Q: What does DFT-r2SCAN give for NpCl4(110) (I4_1/amd) (17.4 Å thin film) (remark: doubtful: the cell isn't fully relaxed)?
A: The surface energy γ is -0.1 J/m2.

Q: What does DFT-HSE06 give for Sr3RhN3(0001) (P6_3/m) (7.9 Å thin film) (remark: doubtful: it includes the strain energy of another functional's geometry)?
A: The surface energy γ is 0.8 J/m2.

Q: What does DFT-r2SCAN give for Na2AgCl3(010) (Immm) (11.1 Å thin film)?
A: The surface energy γ is 0.2 J/m2.

Task: estimate the DFT-HSE06 result for ordered Cd0.75Hg0.25S0.5Se0.5(11-20) (R3m) (8.4 Å thin film).
Answer: surface energy γ 0.3 J/m2

Task: estimate the DFT-PBEsol result for BaCaGe(100) (Pnma) (12.7 Å thin film).
Answer: surface energy γ 0.9 J/m2

Task: estimate the DFT-PBEsol result for the (010) surface of TiMo3 (Cmmm) (11.2 Å film).
Answer: surface energy γ 2.8 J/m2

Task: estimate the mBEEF result for CsIF(110) (I4/mmm) (9.3 Å thin film) (remark: doubtful: it includes the strain energy of another functional's geometry).
Answer: surface energy γ 0.1 J/m2

Task: estimate the PET-OMAD-S (machine-learned potential) result for PdAu2(11-20) (R-3m) (8.5 Å thin film).
Answer: surface energy γ 1.4 J/m2

Task: estimate the DFT-PBEsol result for ordered Ba0.5Ca0.5AuAs(11-20) (P-3m1) (4.5 Å thin film).
Answer: surface energy γ 0.9 J/m2

Q: What does r2SCAN+rVV10 give for the (110) surface of NiTaO4 (I41md) (11.6 Å film)?
A: The surface energy γ is 1.4 J/m2.

Task: estimate the AM05 result for the (010) surface of CoGa2 (Fddd) (8.7 Å film) (remark: doubtful: it includes the strain energy of another functional's geometry).
Answer: surface energy γ 1.5 J/m2

Q: What does WC give for YNiIn(10-10) (P-62m) (19.1 Å thin film) (remark: doubtful: it includes the strain energy of another functional's geometry)?
A: The surface energy γ is 1.7 J/m2.

Q: What does TPSS give for the (001) surface of RuAl3 (P42/mnm) (9.8 Å film) (remark: doubtful: it includes the strain energy of another functional's geometry)?
A: The surface energy γ is 2.1 J/m2.

Task: estimate the vdW-DF3-opt2 result for the (001) surface of PtCu2 (I41/amd) (22.3 Å film) (remark: doubtful: it includes the strain energy of another functional's geometry).
Answer: surface energy γ 2.0 J/m2

Q: What does DFT-r2SCAN give for the (010) surface of ZrTi2GeO8 (Cmm2) (9.9 Å film)?
A: The surface energy γ is 1.0 J/m2.

Task: estimate the PET-MAD-S 1.6+D3(BJ) (machine-learned potential) result for CsKS(100) (P4/nmm) (7.6 Å thin film).
Answer: surface energy γ 0.4 J/m2